Compound & Space group & System & measured & Method & Remark & Result \\
\hline
MnAl$_2$Ge & Cmcm & - & - & DFT-r2SCAN & - & mean density of states in a window of roughly ±0.2 eV centred on E$_F$ 0.188 states/eV per atom; spin polarization near E$_F$ 29.27 %; largest atomic spin magnetic moment 1.016 Bohr magnetons \\
Au$_4$Ag$_2$In$_3$ & C2/m & - & - & DFT-r2SCAN & - & mean density of states in a window of roughly ±0.2 eV centred on E$_F$ 0.292 states/eV per atom \\
LaAg$_6$Si$_2$ & P4/mmm & - & - & DFT (LDA) & - & mean density of states in a window of roughly ±0.2 eV centred on E$_F$ 0.394 states/eV per atom \\
CoPd & Pmma & - & CoPd (phase not stated): ordered moment = 1.97 μB (for Co, neutron diffraction) & DFT-PBEsol & - & mean density of states in a window of roughly ±0.2 eV centred on E$_F$ 1.100 states/eV per atom; average Fermi velocity 2.703 10⁵ m/s; spin polarization near E$_F$ -76.06 %; largest atomic spin magnetic moment 1.898 Bohr magnetons; E$_{MAE}$ (easy axis > 0) 0.007 meV per atom; uniaxial magnetocrystalline anisotropy constant K$_u$ (positive for easy axis) 0.084 MJ/m³ \\
ordered Mg$_3$PdAl$_{0.5}$Ga$_{0.5}$ & Pmm2 & [010] axis strained uniaxially by +0.5% & - & HSE12s & - & mean density of states in a window of roughly ±0.2 eV centred on E$_F$ 0.312 states/eV per atom; uniaxial stress σ (positive in tension) 0.428 GPa \\
PbSiC$_2$ & Pmm2 & - & - & r²SCAN+rVV10 & - & mean density of states in a window of roughly ±0.2 eV centred on E$_F$ 0.303 states/eV per atom \\
WMoP2As2 & Cm & +1.5% biaxial strain in the (010) plane & - & BLYP & - & mean density of states in a window of roughly ±0.2 eV centred on E$_F$ 0.175 states/eV per atom \\
C15 NbCo2 & Fd-3m & - & - & TM & doubtful: the average over energy may be far from the value at the Fermi level itself, and can even change the other way & mean density of states in a window of roughly ±0.2 eV centred on E$_F$ 1.542 states/eV per atom \\
FeNiSb & P$\bar{6}$2m & - & - & PBEsol+SOC & not the ground state & mean density of states in a window of roughly ±0.2 eV centred on E$_F$ 0.913 states/eV per atom; largest atomic spin magnetic moment 2.144 Bohr magnetons; magnitude of the largest atomic orbital magnetic moment 0.089 Bohr magnetons \\
RhAu & I41/amd & - & - & DFT-PBEsol & - & mean density of states in a window of roughly ±0.2 eV centred on E$_F$ 1.254 states/eV per atom; average Fermi velocity 2.741 10⁵ m/s; spin polarization near E$_F$ -6.35 %; largest atomic spin magnetic moment 0.795 Bohr magnetons \\
ZnCu7 & Fm-3m & - & - & DFT-HSE06 & - & mean density of states in a window of roughly ±0.2 eV centred on E$_F$ 0.226 states/eV per atom \\
AlCo$_2$ & Fd$\bar{3}$m & - & - & TASK & - & mean density of states in a window of roughly ±0.2 eV centred on E$_F$ 0.861 states/eV per atom; spin polarization near E$_F$ -55.60 %; largest atomic spin magnetic moment 1.777 Bohr magnetons \\
LaYFe$_2$CGe$_2$ & Cm & [100] axis strained uniaxially by +0.5% & - & DFT-r2SCAN & - & mean density of states in a window of roughly ±0.2 eV centred on E$_F$ 0.502 states/eV per atom; E$_{strained}$ − E$_{unstrained}$ 0.264 meV per atom; uniaxial stress σ (positive in tension) 1.060 GPa \\
YGaSnSi & P4/mmm & - & - & DFT-PBEsol & - & mean density of states in a window of roughly ±0.2 eV centred on E$_F$ 0.416 states/eV per atom; arithmetic mean of the Voigt and Reuss shear moduli 35.61 GPa; isotropic Young's modulus in the Voigt–Reuss–Hill (VRH) scheme 92.05 GPa; c$_{11}$ 115.7 GPa; c$_{12}$ 60.85 GPa; c$_{13}$ 49.98 GPa \\
SbBSe & R$\bar{3}$m & +4.5% (0001) biaxial strain, out-of-plane dimension fixed & - & DFT-r2SCAN & - & mean density of states in a window of roughly ±0.2 eV centred on E$_F$ 0.141 states/eV per atom \\
AgNiS$_2$ & P6$_3$/mmc & +0.75% (0001) biaxial strain & - & DFT-r2SCAN & - & mean density of states in a window of roughly ±0.2 eV centred on E$_F$ 0.670 states/eV per atom; E$_{strained}$ − E$_{unstrained}$ 0.813 meV per atom; average in-plane normal stress (+ tensile, − compressive) 1.086 GPa \\
Sc$_5$Bi$_4$Se & I4/mmm & - & - & BEEF-vdW & - & mean density of states in a window of roughly ±0.2 eV centred on E$_F$ 0.332 states/eV per atom \\
W2RuCo5 & Amm2 & -3% uniaxial strain along [010] & - & DFT-r2SCAN & - & mean density of states in a window of roughly ±0.2 eV centred on E$_F$ 0.843 states/eV per atom; E$_{strained}$ − E$_{unstrained}$ 16.21 meV per atom; uniaxial stress σ (positive in tension) -15.14 GPa \\
ε-Ag3Sn & Pmmn & +1% biaxial strain in the (100) plane & - & vdW-DF-C09 & - & mean density of states in a window of roughly ±0.2 eV centred on E$_F$ 0.287 states/eV per atom \\
ScZrCoZn & P4mm & - & - & MS1 & - & mean density of states in a window of roughly ±0.2 eV centred on E$_F$ 0.706 states/eV per atom; average Fermi velocity 2.902 10⁵ m/s; spin polarization near E$_F$ 1.39 %; largest atomic spin magnetic moment 1.485 Bohr magnetons \\
Ca3C & Cmme & - & - & DFT-PBEsol & - & mean density of states in a window of roughly ±0.2 eV centred on E$_F$ 0.825 states/eV per atom \\
ZrNi2Si2 & I4/mmm & +2% biaxial strain in the (001) plane, other dimensions held & - & DFT-PBEsol & - & mean density of states in a window of roughly ±0.2 eV centred on E$_F$ 0.573 states/eV per atom; E$_{strained}$ − E$_{unstrained}$ 12.34 meV per atom; average in-plane normal stress (+ tensile, − compressive) 7.110 GPa \\
MnFePtNi & P4mm & - & - & DFT (LDA) & not the ground state & mean density of states in a window of roughly ±0.2 eV centred on E$_F$ 1.393 states/eV per atom; average Fermi velocity 2.097 10⁵ m/s; spin polarization near E$_F$ -56.38 %; largest atomic spin magnetic moment 3.228 Bohr magnetons \\
ordered Si$_{0.5}$Ge$_{0.1}$Sn$_{0.4}$ & R3m & +1% (10$\bar{1}$0) biaxial strain, out-of-plane dimension fixed & - & DFT-r2SCAN & - & mean density of states in a window of roughly ±0.2 eV centred on E$_F$ 0.019 states/eV per atom; E$_{strained}$ − E$_{unstrained}$ 2.472 meV per atom; average in-plane normal stress (+ tensile, − compressive) 1.570 GPa \\